{"formula": "cubic Mo (molybdenum)", "sg": "Im-3m, no. 229", "case": "cleavage through a sheet of Pd on Mo sites in the (100) plane, palladium sheet concentration 2.52/nm², equivalent to 1 in every 4 primitive planar cells, neutral supercell, split at an interlayer distance of 1.58 Å", "xc": "r²SCAN", "remark": "this method missed its lab check; r2SCAN probably overstates the clean faces' magnetism", "change in relaxed work of separation per Pd atom (bulk-to-surface segregation energy, negative if embrittling) [eV]": -2.39, "relative change in relaxed W_sep vs. the pure crystal [%]": -14.1}